{"formula": "Zn2SiO4", "sg": "I-42d", "xc": "evGW0", "calculated band gap [eV]": 6.08, "observed": "Zn2SiO4 (willemite, R-3): band gap = 5.4 eV"}
{"formula": "V2SiO6", "sg": "P4_2/mnm", "xc": "r²SCAN+U", "formation energy [eV per atom]": -2.62}